Relaxed structures from a DFT study of the reaction N (adatom) + Sb (top layer) → N (top layer) + Sb (adatom) (incorporation of an adatom) on clean Si(001)-2×1, with its top layer of Sb

They can include metastable forms and reference structures, such as a clean host or a free molecule. Learned potentials proposed many of the starting structures, and made any amorphous part.

A slab (H32NSb16Si96, net moment 1 μB), relaxed in r2SCAN+rVV10 with the first 64 atoms held:
145
Lattice="15.3748 0 0 0 15.3748 0 0 0 25" pbc="T T F"
H 1.922 0.789 6
H 5.766 0.789 6
H 9.609 0.789 6
H 13.453 0.789 6
H 1.922 3.055 6
H 5.766 3.055 6
H 9.609 3.055 6
H 13.453 3.055 6
H 1.922 4.633 6
H 5.766 4.633 6
H 9.609 4.633 6
H 13.453 4.633 6
H 1.922 6.899 6
H 5.766 6.899 6
H 9.609 6.899 6
H 13.453 6.899 6
H 1.922 8.476 6
H 5.766 8.476 6
H 9.609 8.476 6
H 13.453 8.476 6
H 1.922 10.742 6
H 5.766 10.742 6
H 9.609 10.742 6
H 13.453 10.742 6
H 1.922 12.32 6
H 5.766 12.32 6
H 9.609 12.32 6
H 13.453 12.32 6
H 1.922 14.586 6
H 5.766 14.586 6
H 9.609 14.586 6
H 13.453 14.586 6
Si 1.922 1.922 6.968
Si 5.766 1.922 6.968
Si 9.609 1.922 6.968
Si 13.453 1.922 6.968
Si 1.922 5.766 6.968
Si 5.766 5.766 6.968
Si 9.609 5.766 6.968
Si 13.453 5.766 6.968
Si 1.922 9.609 6.968
Si 5.766 9.609 6.968
Si 9.609 9.609 6.968
Si 13.453 9.609 6.968
Si 1.922 13.453 6.968
Si 5.766 13.453 6.968
Si 9.609 13.453 6.968
Si 13.453 13.453 6.968
Si 0 1.922 8.327
Si 3.844 1.922 8.327
Si 7.687 1.922 8.327
Si 11.531 1.922 8.327
Si 0 5.766 8.327
Si 3.844 5.766 8.327
Si 7.687 5.766 8.327
Si 11.531 5.766 8.327
Si 0 9.609 8.327
Si 3.844 9.609 8.327
Si 7.687 9.609 8.327
Si 11.531 9.609 8.327
Si 0 13.453 8.327
Si 3.844 13.453 8.327
Si 7.687 13.453 8.327
Si 11.531 13.453 8.327
Si 7.665 0.002 9.689
Si 11.553 0.002 9.689
Si 3.871 3.843 9.681
Si 7.659 3.844 9.684
Si 11.56 3.844 9.684
Si 15.347 3.843 9.681
Si 3.866 7.692 9.674
Si 7.67 7.683 9.692
Si 11.549 7.683 9.692
Si 15.353 7.692 9.674
Si 3.873 11.531 9.684
Si 7.66 11.531 9.685
Si 11.559 11.531 9.685
Si 15.345 11.531 9.684
Si 3.87 15.373 9.68
Si 15.349 15.373 9.679
Si 1.922 -0.001 10.967
Si 9.609 0.011 10.994
Si 1.922 3.844 10.966
Si 9.609 3.842 10.971
Si 1.922 7.692 10.967
Si 9.609 7.655 11.013
Si 1.922 11.533 10.969
Si 9.609 11.522 10.973
Si 5.762 3.843 11.11
Si 13.457 3.843 11.11
Si 5.756 7.706 11.093
Si 13.462 7.705 11.093
Si 5.766 11.533 11.116
Si 13.452 11.533 11.116
Si 5.761 15.369 11.105
Si 13.457 15.369 11.105
Si 1.922 1.922 12.286
Si 9.609 1.945 12.32
Si 1.922 5.768 12.284
Si 1.922 9.612 12.29
Si 9.609 9.6 12.303
Si 9.609 13.448 12.293
Si 1.922 13.454 12.29
Si 9.609 5.715 12.356
Si 5.759 1.911 12.498
Si 13.46 1.911 12.499
Si 5.733 5.789 12.474
Si 13.485 5.789 12.475
Si 5.766 9.612 12.513
Si 13.452 9.611 12.514
Si 5.766 13.455 12.514
Si 13.453 13.455 12.514
Si 0.11 1.92 13.737
Si 3.734 1.92 13.737
Si 7.769 1.915 13.747
Si 11.449 1.913 13.746
Si 0.115 5.772 13.737
Si 3.729 5.772 13.737
Si 7.723 5.793 13.736
Si 11.496 5.793 13.737
Si 0.109 9.611 13.742
Si 3.735 9.611 13.742
Si 7.797 13.449 13.747
Si 11.421 13.449 13.746
Si 0.109 13.455 13.744
Si 3.735 13.454 13.743
Si 7.792 9.597 13.754
Si 11.426 9.596 13.754
Sb 0.446 0.003 15.426
Sb 3.397 0.003 15.426
Sb 0.444 3.846 15.418
Sb 3.402 3.846 15.417
Sb 0.446 7.689 15.426
Sb 3.397 7.689 15.426
Sb 8.145 7.677 15.442
Sb 11.07 7.677 15.443
Sb 0.446 11.532 15.427
Sb 3.398 11.532 15.426
Sb 8.134 11.527 15.43
Sb 11.085 11.527 15.43
Sb 8.137 15.371 15.431
Sb 11.081 15.37 15.431
Sb 7.712 3.862 15.463
Sb 11.508 3.86 15.463
N 9.611 4.466 15.826

A slab (H32NSb16Si96, net moment 1 μB), relaxed in r2SCAN+rVV10 with the first 64 atoms held:
145
Lattice="15.3748 0 0 0 15.3748 0 0 0 25" pbc="T T F"
H 1.922 0.789 6
H 5.766 0.789 6
H 9.609 0.789 6
H 13.453 0.789 6
H 1.922 3.055 6
H 5.766 3.055 6
H 9.609 3.055 6
H 13.453 3.055 6
H 1.922 4.633 6
H 5.766 4.633 6
H 9.609 4.633 6
H 13.453 4.633 6
H 1.922 6.899 6
H 5.766 6.899 6
H 9.609 6.899 6
H 13.453 6.899 6
H 1.922 8.476 6
H 5.766 8.476 6
H 9.609 8.476 6
H 13.453 8.476 6
H 1.922 10.742 6
H 5.766 10.742 6
H 9.609 10.742 6
H 13.453 10.742 6
H 1.922 12.32 6
H 5.766 12.32 6
H 9.609 12.32 6
H 13.453 12.32 6
H 1.922 14.586 6
H 5.766 14.586 6
H 9.609 14.586 6
H 13.453 14.586 6
Si 1.922 1.922 6.968
Si 5.766 1.922 6.968
Si 9.609 1.922 6.968
Si 13.453 1.922 6.968
Si 1.922 5.766 6.968
Si 5.766 5.766 6.968
Si 9.609 5.766 6.968
Si 13.453 5.766 6.968
Si 1.922 9.609 6.968
Si 5.766 9.609 6.968
Si 9.609 9.609 6.968
Si 13.453 9.609 6.968
Si 1.922 13.453 6.968
Si 5.766 13.453 6.968
Si 9.609 13.453 6.968
Si 13.453 13.453 6.968
Si 0 1.922 8.327
Si 3.844 1.922 8.327
Si 7.687 1.922 8.327
Si 11.531 1.922 8.327
Si 0 5.766 8.327
Si 3.844 5.766 8.327
Si 7.687 5.766 8.327
Si 11.531 5.766 8.327
Si 0 9.609 8.327
Si 3.844 9.609 8.327
Si 7.687 9.609 8.327
Si 11.531 9.609 8.327
Si 0 13.453 8.327
Si 3.844 13.453 8.327
Si 7.687 13.453 8.327
Si 11.531 13.453 8.327
Si 11.54 0.004 9.674
Si 15.367 0.004 9.674
Si 3.873 3.843 9.685
Si 7.658 3.843 9.685
Si 11.561 3.844 9.685
Si 15.345 3.844 9.685
Si 3.85 7.689 9.69
Si 7.681 7.689 9.69
Si 11.535 7.685 9.679
Si 15.37 7.685 9.679
Si 3.87 11.532 9.684
Si 7.661 11.532 9.684
Si 11.558 11.53 9.68
Si 15.347 11.53 9.68
Si 3.855 15.371 9.692
Si 7.677 15.371 9.692
Si 13.453 0.051 11.044
Si 1.921 3.845 10.97
Si 9.61 3.845 10.97
Si 13.453 7.64 11.044
Si 1.915 7.728 11.026
Si 9.615 7.728 11.027
Si 1.919 11.531 10.974
Si 9.612 11.531 10.974
Si 1.912 15.346 11.015
Si 9.62 15.346 11.016
Si 5.766 0.012 11.09
Si 5.766 3.837 11.119
Si 13.453 3.845 11.119
Si 5.765 7.653 11.074
Si 5.766 11.531 11.107
Si 13.453 11.532 11.1
Si 1.92 1.921 12.297
Si 9.611 1.921 12.297
Si 1.92 5.77 12.296
Si 9.611 5.77 12.296
Si 13.453 9.535 12.403
Si 5.766 9.56 12.439
Si 1.912 9.674 12.378
Si 9.618 9.674 12.378
Si 1.886 13.401 12.356
Si 9.645 13.401 12.357
Si 13.453 13.53 12.403
Si 5.766 1.915 12.516
Si 13.453 1.923 12.508
Si 5.766 5.76 12.512
Si 13.453 5.768 12.508
Si 5.765 13.479 12.476
Si 0.106 1.917 13.747
Si 3.733 1.915 13.75
Si 7.798 1.916 13.749
Si 11.426 1.917 13.747
Si 0.107 5.773 13.747
Si 3.734 5.762 13.746
Si 7.797 5.763 13.746
Si 11.425 5.772 13.747
Si 0.002 9.613 13.742
Si 3.81 9.599 13.745
Si 7.721 9.599 13.745
Si 11.53 9.613 13.742
Si 3.764 13.479 13.736
Si 7.767 13.48 13.736
Si 11.535 13.457 13.743
Si 15.371 13.457 13.743
Sb 0.441 3.845 15.429
Sb 3.392 3.841 15.43
Sb 8.139 3.841 15.43
Sb 11.09 3.845 15.429
Sb 0.446 7.703 15.427
Sb 3.397 7.686 15.426
Sb 8.135 7.686 15.426
Sb 11.086 7.703 15.426
Sb 11.976 11.533 15.417
Sb 14.93 11.534 15.416
Sb 0.441 15.364 15.429
Sb 3.394 15.369 15.44
Sb 8.138 15.37 15.439
Sb 11.09 15.364 15.429
Sb 3.866 11.548 15.459
Sb 7.664 11.549 15.46
N 5.765 12.176 15.729

A slab (H32NSb16Si96, net moment 1 μB), relaxed in r2SCAN+rVV10 with the first 64 atoms held:
145
Lattice="15.3748 0 0 0 15.3748 0 0 0 25" pbc="T T F"
H 1.922 0.789 6
H 5.766 0.789 6
H 9.609 0.789 6
H 13.453 0.789 6
H 1.922 3.055 6
H 5.766 3.055 6
H 9.609 3.055 6
H 13.453 3.055 6
H 1.922 4.633 6
H 5.766 4.633 6
H 9.609 4.633 6
H 13.453 4.633 6
H 1.922 6.899 6
H 5.766 6.899 6
H 9.609 6.899 6
H 13.453 6.899 6
H 1.922 8.476 6
H 5.766 8.476 6
H 9.609 8.476 6
H 13.453 8.476 6
H 1.922 10.742 6
H 5.766 10.742 6
H 9.609 10.742 6
H 13.453 10.742 6
H 1.922 12.32 6
H 5.766 12.32 6
H 9.609 12.32 6
H 13.453 12.32 6
H 1.922 14.586 6
H 5.766 14.586 6
H 9.609 14.586 6
H 13.453 14.586 6
Si 1.922 1.922 6.968
Si 5.766 1.922 6.968
Si 9.609 1.922 6.968
Si 13.453 1.922 6.968
Si 1.922 5.766 6.968
Si 5.766 5.766 6.968
Si 9.609 5.766 6.968
Si 13.453 5.766 6.968
Si 1.922 9.609 6.968
Si 5.766 9.609 6.968
Si 9.609 9.609 6.968
Si 13.453 9.609 6.968
Si 1.922 13.453 6.968
Si 5.766 13.453 6.968
Si 9.609 13.453 6.968
Si 13.453 13.453 6.968
Si 0 1.922 8.327
Si 3.844 1.922 8.327
Si 7.687 1.922 8.327
Si 11.531 1.922 8.327
Si 0 5.766 8.327
Si 3.844 5.766 8.327
Si 7.687 5.766 8.327
Si 11.531 5.766 8.327
Si 0 9.609 8.327
Si 3.844 9.609 8.327
Si 7.687 9.609 8.327
Si 11.531 9.609 8.327
Si 0 13.453 8.327
Si 3.844 13.453 8.327
Si 7.687 13.453 8.327
Si 11.531 13.453 8.327
Si 3.873 0 9.684
Si 7.66 -0.001 9.685
Si 11.559 -0.001 9.685
Si 15.345 0 9.684
Si 3.87 3.842 9.679
Si 7.665 3.846 9.689
Si 11.553 3.846 9.689
Si 15.349 3.842 9.679
Si 3.871 7.686 9.681
Si 7.659 7.688 9.685
Si 11.56 7.688 9.685
Si 15.347 7.686 9.681
Si 3.866 11.536 9.674
Si 7.67 11.527 9.692
Si 11.549 11.527 9.692
Si 15.353 11.535 9.674
Si 1.922 0.002 10.968
Si 1.922 3.843 10.966
Si 9.609 3.856 10.995
Si 1.922 7.688 10.966
Si 9.609 7.686 10.973
Si 1.922 11.535 10.967
Si 9.609 11.499 11.013
Si 9.609 15.366 10.973
Si 5.766 0.002 11.116
Si 13.452 0.002 11.116
Si 5.761 3.838 11.105
Si 13.457 3.838 11.105
Si 5.762 7.687 11.11
Si 13.456 7.687 11.11
Si 5.757 11.549 11.093
Si 13.462 11.549 11.093
Si 1.922 1.923 12.29
Si 9.609 1.918 12.293
Si 1.922 5.766 12.286
Si 9.609 5.789 12.322
Si 1.922 9.612 12.284
Si 9.609 13.444 12.303
Si 1.922 13.455 12.29
Si 9.609 9.56 12.356
Si 5.766 1.924 12.514
Si 13.453 1.924 12.514
Si 5.759 5.755 12.498
Si 13.46 5.755 12.498
Si 5.734 9.633 12.475
Si 13.485 9.633 12.474
Si 5.766 13.455 12.513
Si 13.452 13.455 12.513
Si 0.109 1.924 13.743
Si 3.735 1.923 13.743
Si 7.797 1.918 13.747
Si 11.422 1.918 13.746
Si 0.109 5.764 13.737
Si 3.734 5.764 13.736
Si 7.768 5.759 13.748
Si 11.451 5.758 13.748
Si 0.115 9.616 13.737
Si 3.729 9.616 13.737
Si 7.723 9.637 13.737
Si 11.496 9.636 13.738
Si 0.109 13.455 13.742
Si 3.735 13.455 13.742
Si 7.792 13.441 13.754
Si 11.426 13.44 13.754
Sb 0.446 0.001 15.426
Sb 3.397 0.001 15.426
Sb 0.446 3.847 15.425
Sb 3.397 3.847 15.425
Sb 8.138 3.839 15.431
Sb 11.081 3.838 15.43
Sb 0.443 7.69 15.417
Sb 3.401 7.689 15.417
Sb 0.446 11.533 15.425
Sb 3.398 11.533 15.425
Sb 8.146 11.522 15.442
Sb 11.071 11.521 15.443
Sb 8.134 15.37 15.429
Sb 11.085 15.37 15.429
Sb 7.713 7.706 15.464
Sb 11.508 7.704 15.465
N 9.611 8.303 15.822

A slab (H32NSb16Si96, net moment 1 μB), relaxed in r2SCAN+rVV10 with the first 64 atoms held:
145
Lattice="15.3748 0 0 0 15.3748 0 0 0 25" pbc="T T F"
H 1.922 0.789 6
H 5.766 0.789 6
H 9.609 0.789 6
H 13.453 0.789 6
H 1.922 3.055 6
H 5.766 3.055 6
H 9.609 3.055 6
H 13.453 3.055 6
H 1.922 4.633 6
H 5.766 4.633 6
H 9.609 4.633 6
H 13.453 4.633 6
H 1.922 6.899 6
H 5.766 6.899 6
H 9.609 6.899 6
H 13.453 6.899 6
H 1.922 8.476 6
H 5.766 8.476 6
H 9.609 8.476 6
H 13.453 8.476 6
H 1.922 10.742 6
H 5.766 10.742 6
H 9.609 10.742 6
H 13.453 10.742 6
H 1.922 12.32 6
H 5.766 12.32 6
H 9.609 12.32 6
H 13.453 12.32 6
H 1.922 14.586 6
H 5.766 14.586 6
H 9.609 14.586 6
H 13.453 14.586 6
Si 1.922 1.922 6.968
Si 5.766 1.922 6.968
Si 9.609 1.922 6.968
Si 13.453 1.922 6.968
Si 1.922 5.766 6.968
Si 5.766 5.766 6.968
Si 9.609 5.766 6.968
Si 13.453 5.766 6.968
Si 1.922 9.609 6.968
Si 5.766 9.609 6.968
Si 9.609 9.609 6.968
Si 13.453 9.609 6.968
Si 1.922 13.453 6.968
Si 5.766 13.453 6.968
Si 9.609 13.453 6.968
Si 13.453 13.453 6.968
Si 0 1.922 8.327
Si 3.844 1.922 8.327
Si 7.687 1.922 8.327
Si 11.531 1.922 8.327
Si 0 5.766 8.327
Si 3.844 5.766 8.327
Si 7.687 5.766 8.327
Si 11.531 5.766 8.327
Si 0 9.609 8.327
Si 3.844 9.609 8.327
Si 7.687 9.609 8.327
Si 11.531 9.609 8.327
Si 0 13.453 8.327
Si 3.844 13.453 8.327
Si 7.687 13.453 8.327
Si 11.531 13.453 8.327
Si 3.874 0 9.691
Si 7.655 0 9.69
Si 11.544 0 9.701
Si 15.336 0 9.689
Si 3.856 3.849 9.694
Si 7.677 3.847 9.69
Si 11.529 3.844 9.685
Si 15.368 3.84 9.677
Si 3.859 7.687 9.666
Si 7.666 7.687 9.675
Si 11.593 7.687 9.655
Si 15.356 7.687 9.678
Si 3.856 11.525 9.694
Si 7.678 11.527 9.69
Si 11.529 11.531 9.685
Si 15.369 11.534 9.677
Si 9.652 7.687 10.915
Si 1.916 0 10.971
Si 9.589 0 11.003
Si 13.452 3.794 11.046
Si 1.915 3.881 11.022
Si 9.603 3.889 11.036
Si 1.923 7.687 10.975
Si 1.916 11.494 11.022
Si 9.603 11.486 11.036
Si 13.452 11.58 11.046
Si 5.77 0 11.131
Si 13.441 0 11.131
Si 5.772 3.828 11.088
Si 5.747 7.687 11.068
Si 13.469 7.687 11.097
Si 5.773 11.547 11.088
Si 1.912 1.926 12.296
Si 9.584 1.942 12.324
Si 9.649 5.866 12.344
Si 9.649 9.509 12.344
Si 1.912 13.449 12.296
Si 9.584 13.432 12.324
Si 13.469 5.692 12.4
Si 1.915 5.825 12.371
Si 5.783 5.754 12.439
Si 1.915 9.55 12.371
Si 5.782 9.621 12.439
Si 13.469 9.682 12.4
Si 5.763 1.934 12.521
Si 13.439 1.928 12.519
Si 5.763 13.441 12.52
Si 13.439 13.446 12.518
Si 3.728 1.925 13.745
Si 0.013 5.772 13.746
Si 3.813 5.765 13.736
Si 11.546 5.783 13.728
Si 7.759 6.093 13.706
Si 7.759 9.282 13.705
Si 0.013 9.603 13.746
Si 3.813 9.609 13.736
Si 11.546 9.592 13.729
Si 3.728 13.449 13.745
Si 0.1 1.932 13.751
Si 11.406 1.942 13.763
Si 7.773 2.013 13.788
Si 0.099 13.443 13.75
Si 7.772 13.362 13.787
Si 11.406 13.432 13.763
N 7.641 7.688 14.465
Sb 0.438 0 15.429
Sb 3.389 0 15.429
Sb 8.125 0 15.446
Sb 11.071 0 15.436
Sb 0.455 3.862 15.429
Sb 3.406 3.855 15.423
Sb 11.067 3.9 15.425
Sb 8.121 4.086 15.404
Sb 3.741 7.687 15.448
Sb 11.988 7.687 15.412
Sb 14.942 7.687 15.426
Sb 8.12 11.289 15.403
Sb 0.454 11.512 15.429
Sb 3.404 11.519 15.423
Sb 11.066 11.475 15.426
Sb 6.511 7.688 16.237

A slab (H32NSb16Si96, net moment 1 μB), relaxed in r2SCAN+rVV10 with the first 64 atoms held:
145
Lattice="15.3748 0 0 0 15.3748 0 0 0 25" pbc="T T F"
H 1.922 0.789 6
H 5.766 0.789 6
H 9.609 0.789 6
H 13.453 0.789 6
H 1.922 3.055 6
H 5.766 3.055 6
H 9.609 3.055 6
H 13.453 3.055 6
H 1.922 4.633 6
H 5.766 4.633 6
H 9.609 4.633 6
H 13.453 4.633 6
H 1.922 6.899 6
H 5.766 6.899 6
H 9.609 6.899 6
H 13.453 6.899 6
H 1.922 8.476 6
H 5.766 8.476 6
H 9.609 8.476 6
H 13.453 8.476 6
H 1.922 10.742 6
H 5.766 10.742 6
H 9.609 10.742 6
H 13.453 10.742 6
H 1.922 12.32 6
H 5.766 12.32 6
H 9.609 12.32 6
H 13.453 12.32 6
H 1.922 14.586 6
H 5.766 14.586 6
H 9.609 14.586 6
H 13.453 14.586 6
Si 1.922 1.922 6.968
Si 5.766 1.922 6.968
Si 9.609 1.922 6.968
Si 13.453 1.922 6.968
Si 1.922 5.766 6.968
Si 5.766 5.766 6.968
Si 9.609 5.766 6.968
Si 13.453 5.766 6.968
Si 1.922 9.609 6.968
Si 5.766 9.609 6.968
Si 9.609 9.609 6.968
Si 13.453 9.609 6.968
Si 1.922 13.453 6.968
Si 5.766 13.453 6.968
Si 9.609 13.453 6.968
Si 13.453 13.453 6.968
Si 0 1.922 8.327
Si 3.844 1.922 8.327
Si 7.687 1.922 8.327
Si 11.531 1.922 8.327
Si 0 5.766 8.327
Si 3.844 5.766 8.327
Si 7.687 5.766 8.327
Si 11.531 5.766 8.327
Si 0 9.609 8.327
Si 3.844 9.609 8.327
Si 7.687 9.609 8.327
Si 11.531 9.609 8.327
Si 0 13.453 8.327
Si 3.844 13.453 8.327
Si 7.687 13.453 8.327
Si 11.531 13.453 8.327
Si 3.877 0 9.695
Si 7.655 0 9.691
Si 11.54 0 9.7
Si 15.337 0 9.692
Si 3.874 3.847 9.69
Si 7.675 3.848 9.694
Si 11.521 3.838 9.674
Si 15.367 3.84 9.676
Si 3.881 7.687 9.672
Si 7.664 7.687 9.688
Si 11.567 7.687 9.66
Si 15.35 7.687 9.672
Si 3.874 11.528 9.69
Si 7.676 11.526 9.694
Si 11.521 11.537 9.674
Si 15.367 11.534 9.677
Si 9.64 7.687 10.95
Si 1.916 0 10.975
Si 9.588 0 11.006
Si 13.439 3.778 11.032
Si 1.928 3.866 11.001
Si 9.608 3.883 11.029
Si 1.926 7.687 10.952
Si 1.928 11.509 11.001
Si 9.608 11.492 11.029
Si 13.439 11.597 11.033
Si 5.772 0 11.139
Si 13.44 0 11.129
Si 5.775 3.843 11.107
Si 5.753 7.687 11.106
Si 13.457 7.687 11.082
Si 5.776 11.531 11.107
Si 1.916 1.927 12.302
Si 9.58 1.941 12.32
Si 1.947 5.815 12.33
Si 1.947 9.559 12.33
Si 1.916 13.448 12.302
Si 9.58 13.434 12.32
Si 13.431 5.682 12.372
Si 9.608 5.838 12.352
Si 9.608 9.537 12.352
Si 13.431 9.692 12.372
Si 5.777 1.938 12.525
Si 13.428 1.925 12.522
Si 5.814 5.758 12.493
Si 5.814 9.617 12.492
Si 5.777 13.437 12.525
Si 13.428 13.45 12.522
Si 0.024 5.645 13.637
Si 0.023 9.729 13.637
Si 0.094 1.925 13.749
Si 3.736 1.926 13.746
Si 3.799 5.764 13.749
Si 11.517 5.757 13.724
Si 3.799 9.609 13.749
Si 11.516 9.617 13.725
Si 3.736 13.448 13.747
Si 0.094 13.45 13.748
Si 11.398 1.94 13.766
Si 7.783 2.027 13.801
Si 7.782 6.153 13.797
Si 7.782 9.222 13.797
Si 7.783 13.348 13.8
Si 11.397 13.435 13.766
N 7.766 7.688 14.465
Sb 14.897 7.687 15.09
Sb 0.44 0 15.433
Sb 3.392 0 15.429
Sb 8.121 0 15.437
Sb 11.067 0 15.44
Sb 0.446 3.858 15.44
Sb 3.387 3.852 15.431
Sb 11.066 3.886 15.442
Sb 8.129 4.071 15.429
Sb 4.056 7.686 15.445
Sb 11.914 7.686 15.408
Sb 8.128 11.304 15.428
Sb 0.445 11.517 15.44
Sb 3.387 11.522 15.431
Sb 11.065 11.49 15.442
Sb 1.634 7.691 16.986

A slab (H32NSb16Si96, net moment 1 μB), relaxed in r2SCAN+rVV10 with the first 64 atoms held:
145
Lattice="15.3748 0 0 0 15.3748 0 0 0 25" pbc="T T F"
H 1.922 0.789 6
H 5.766 0.789 6
H 9.609 0.789 6
H 13.453 0.789 6
H 1.922 3.055 6
H 5.766 3.055 6
H 9.609 3.055 6
H 13.453 3.055 6
H 1.922 4.633 6
H 5.766 4.633 6
H 9.609 4.633 6
H 13.453 4.633 6
H 1.922 6.899 6
H 5.766 6.899 6
H 9.609 6.899 6
H 13.453 6.899 6
H 1.922 8.476 6
H 5.766 8.476 6
H 9.609 8.476 6
H 13.453 8.476 6
H 1.922 10.742 6
H 5.766 10.742 6
H 9.609 10.742 6
H 13.453 10.742 6
H 1.922 12.32 6
H 5.766 12.32 6
H 9.609 12.32 6
H 13.453 12.32 6
H 1.922 14.586 6
H 5.766 14.586 6
H 9.609 14.586 6
H 13.453 14.586 6
Si 1.922 1.922 6.968
Si 5.766 1.922 6.968
Si 9.609 1.922 6.968
Si 13.453 1.922 6.968
Si 1.922 5.766 6.968
Si 5.766 5.766 6.968
Si 9.609 5.766 6.968
Si 13.453 5.766 6.968
Si 1.922 9.609 6.968
Si 5.766 9.609 6.968
Si 9.609 9.609 6.968
Si 13.453 9.609 6.968
Si 1.922 13.453 6.968
Si 5.766 13.453 6.968
Si 9.609 13.453 6.968
Si 13.453 13.453 6.968
Si 0 1.922 8.327
Si 3.844 1.922 8.327
Si 7.687 1.922 8.327
Si 11.531 1.922 8.327
Si 0 5.766 8.327
Si 3.844 5.766 8.327
Si 7.687 5.766 8.327
Si 11.531 5.766 8.327
Si 0 9.609 8.327
Si 3.844 9.609 8.327
Si 7.687 9.609 8.327
Si 11.531 9.609 8.327
Si 0 13.453 8.327
Si 3.844 13.453 8.327
Si 7.687 13.453 8.327
Si 11.531 13.453 8.327
Si 7.674 0.004 9.701
Si 11.536 0.003 9.706
Si 7.648 3.841 9.679
Si 11.566 3.841 9.682
Si 15.344 3.847 9.689
Si 3.879 3.85 9.694
Si 3.846 7.692 9.656
Si 7.672 7.684 9.68
Si 11.567 7.684 9.666
Si 15.359 7.691 9.671
Si 3.883 11.524 9.698
Si 7.651 11.533 9.682
Si 11.564 11.534 9.684
Si 15.34 11.527 9.693
Si 3.875 15.371 9.684
Si 15.353 15.369 9.677
Si 9.603 3.811 10.946
Si 1.925 0.002 10.97
Si 1.922 3.846 10.973
Si 1.92 7.686 10.971
Si 5.733 7.707 11.045
Si 9.637 7.656 10.963
Si 1.922 11.529 10.972
Si 9.605 11.565 10.952
Si 9.598 0.031 11.052
Si 5.778 3.865 11.137
Si 13.448 3.853 11.126
Si 13.466 7.702 11.075
Si 5.784 11.507 11.147
Si 13.442 11.519 11.136
Si 5.771 15.362 11.112
Si 13.458 15.354 11.094
Si 9.608 9.621 12.214
Si 1.924 1.923 12.294
Si 9.605 5.7 12.271
Si 1.919 5.767 12.297
Si 1.92 9.606 12.293
Si 9.595 13.448 12.335
Si 1.921 13.453 12.29
Si 9.599 1.985 12.386
Si 5.759 1.912 12.496
Si 13.473 1.892 12.479
Si 13.446 5.821 12.488
Si 5.765 5.854 12.481
Si 5.786 9.547 12.526
Si 13.434 9.575 12.525
Si 5.772 13.44 12.528
Si 13.447 13.449 12.524
Si 0.107 1.923 13.74
Si 3.742 1.928 13.74
Si 0.093 5.77 13.738
Si 3.744 5.781 13.736
Si 11.421 5.786 13.733
Si 7.805 6.105 13.692
Si 7.863 9.281 13.702
Si 0.102 9.601 13.745
Si 3.738 9.592 13.743
Si 11.366 9.569 13.728
Si 0.11 13.453 13.746
Si 3.733 13.452 13.744
Si 11.493 1.932 13.762
Si 7.729 2.023 13.798
Si 7.783 13.367 13.799
Si 11.42 13.44 13.776
N 8.273 7.679 14.345
Sb 10.284 7.654 15.217
Sb 0.449 0.004 15.425
Sb 3.4 0.005 15.425
Sb 0.438 3.847 15.419
Sb 3.427 3.854 15.418
Sb 11.945 3.884 15.39
Sb 7.341 4.115 15.368
Sb 0.436 7.681 15.428
Sb 3.374 7.683 15.437
Sb 8.138 11.299 15.42
Sb 0.451 11.527 15.424
Sb 3.404 11.524 15.42
Sb 11.075 11.474 15.436
Sb 8.128 0.018 15.455
Sb 11.067 0.017 15.451
Sb 9.623 3.82 17.005
